Simulation summary

compound & symmetry & system & functional & electron affinity (EA) [eV] \\
\hline
CdZn3S4 & R3m & (11-20) surface, 3.9 Å film & HISS & 3.01 \\